Q: What does LAK ΔSCF on r2SCAN geometries give for an In atom (neighbours O at 2.04, 2.07, 2.11 and 2.21 Å; H at 1.85 Å; nearest metal Ga at 3.16 Å; 1.85 Å from the defect) at an O vacancy holding two H (charge 0; as two H on metals; the missing O was bonded to 1 In and 2 Ga; nearest metals Ga at 2.0 Å, In at 2.1 Å, Ga at 2.5 Å, In at 3.0 Å and Ga at 3.4 Å) in amorphous In-Ga-Zn-O (In:Ga:Zn = 2:3:1) (remark: not checked against measurements; a learned potential made the glass)?
A: The ΔE_B(In 3d) with respect to the pristine-film In average is -0.23 eV.

Q: What does r2SCAN ΔSCF give for a Nb substitutional on Hf next to an In substitutional on Hf in monoclinic HfO2 (charge 0, atom: In with 7 O at 2.09 to 2.35 Å, part of the defect) (remark: such values missed their lab check, which had only other elements)?
A: The ΔE_B(In 3d) relative to In_Hf (q = -1) is 0.29 eV, the initial-state contribution to the In 3d core-level shift relative to substitutional In on the Hf site in charge state -1 is 0.30 eV and the final-state relaxation contribution to the In 3d BE shift (reference: In on the Hf sublattice at charge -1) is -0.01 eV.

Task: estimate the r2SCAN ΔSCF result for an In atom (neighbours O at 2.08, 2.17, 2.18, 2.24 and 2.26 Å; H at 1.96 Å; nearest metal In at 3.16 Å; 1.96 Å from the defect) at an O vacancy holding two H (charge +2; as one H on metal and a hydroxyl; the missing O was bonded to 4 In; nearest metals In at 2.1 Å, In at 2.3 Å, In at 2.3 Å, In at 2.6 Å and Ga at 3.5 Å) in amorphous In-Ga-Zn-O (In:Ga:Zn = 3:1:2) (remark: not checked against measurements; a learned potential made the glass; without the cell's charged background, about 0.2 eV higher per unit of positive charge).
Answer: ΔE_B(In 3d) with respect to the pristine-film In average -0.09 eV

Q: What does HSE06 ΔSCF on r2SCAN geometries give for an In atom (with a share of the trapped electrons; neighbours O at 2.11, 2.14, 2.26 and 2.27 Å; nearest metal In at 3.11 Å; 1.75 Å from the defect) at an O vacancy with one H 3.1 Å away (charge -1; as H on metal; the missing O was bonded to 4 In; the metals nearest to the vacant site are In at 1.7 Å, In at 1.9 Å, In at 2.2 Å, In at 3.1 Å and In at 3.7 Å) in amorphous In-Ga-Zn-O (In:Ga:Zn = 10:1:1) (remark: not checked against measurements; a learned potential made the glass; it may ionize in a larger cell; metals trap two of the electrons, and in HSE06 such forms are almost never as stable as charge +1; without the cell's charged background, about 0.2 eV higher per unit of positive charge)?
A: The ΔE_B(In 3d) with respect to the pristine-film In average is -0.71 eV.

Q: What does HSE06 ΔSCF on r2SCAN geometries give for an In atom (neighbours O at 2.11, 2.11, 2.17 and 2.22 Å; H at 1.77 Å; nearest metal Zn at 3.18 Å; 1.77 Å from the defect) at an O vacancy holding one H (charge -1; as H on metal; the missing O was bonded to 3 In; nearest metals In at 1.9 Å, In at 2.0 Å, In at 3.4 Å, In at 3.5 Å and Zn at 3.5 Å) in In-Zn-O in the amorphous phase (In:Zn at. ratio 5:1) (remark: not checked against measurements; a learned potential made the glass; it may ionize in a larger cell; metals trap two of the electrons, and in HSE06 such forms are almost never as stable as charge +1; without the cell's charged background, about 0.2 eV higher per unit of positive charge)?
A: The ΔE_B(In 3d) with respect to the pristine-film In average is 0.15 eV.

Task: estimate the HSE06 ΔSCF on r2SCAN geometries result for a metal with a share of the trapped electrons at interstitial H (charge -1; with two electrons trapped on metals) in amorphous In-Ga-Zn-O (In:Ga:Zn = 3:2:1) (remark: not checked against measurements; a learned potential made the glass; without the cell's charged background, about 0.2 eV higher per unit of positive charge; most sites may ionize in a larger cell; some sites include a lasting rearrangement of the glass; most sites are probably less stable than at charge +1).
Answer: In 3d binding energy minus its mean value in the defect-free film (averaged over 45 In sites) -0.43 eV, lower end of the range of In 3d binding-energy shifts ΔE_b at 45 In sites (zero at the In mean of the film without defects) -0.98 eV, In 3d chemical shift with respect to the average In 3d binding energy in the defect-free film, highest of 45 sites where that atom is indium 0.10 eV, In 3d ⟨ΔE_b⟩ over the 10 sites with bonds to 3 O (zero at the mean In binding energy of the film without defects) -0.48 eV, In 3d ⟨ΔE_b⟩ over the 22 sites with bonds to 4 O (zero at the mean In binding energy of the film without defects) -0.39 eV and In 3d ⟨ΔE_b⟩ over the 11 sites with bonds to 5 O (zero at the mean In binding energy of the film without defects) -0.44 eV

Task: estimate the HSE06 ΔSCF on r2SCAN geometries result for an In atom (neighbours O at 2.05, 2.15, 2.21, 2.25 and 2.32 Å; H at 1.94 Å; nearest metal In at 3.01 Å; 1.94 Å from the defect) at an O vacancy holding one H (charge +1; as H on metal; the missing O was bonded to 4 In; nearest metals In at 2.2 Å, In at 2.4 Å, In at 2.6 Å, In at 2.7 Å and Ga at 2.9 Å) in amorphous In-Ga oxide (In:Ga = 3:1) (remark: not checked against measurements; a learned potential made the glass; without the cell's charged background, about 0.2 eV higher per unit of positive charge).
Answer: ΔE_B(In 3d) with respect to the pristine-film In average -0.07 eV

Task: estimate the LAK ΔSCF on r2SCAN geometries result for an In atom (neighbours O at 2.06, 2.07, 2.24, 2.25 and 2.42 Å; H at 1.95 Å; nearest metal In at 3.12 Å; 1.95 Å from the defect) at an O vacancy holding two H (charge +2; as one H on metal and a hydroxyl; the missing O was bonded to 2 In and 2 Zn; nearest metals In at 2.1 Å, In at 2.2 Å, Zn at 2.6 Å, Zn at 3.1 Å and Zn at 3.2 Å) in amorphous In-Ga-Zn-O (In:Ga:Zn = 2:1:3) (remark: not checked against measurements; a learned potential made the glass; without the cell's charged background, about 0.2 eV higher per unit of positive charge).
Answer: ΔE_B(In 3d) with respect to the pristine-film In average 0.13 eV